DFT results

When a 2D sheet of BiSbSeTe₂ (No. 160) (3 layers) is calculated with PBE+D4, the theoretical band gap is 0.3 eV.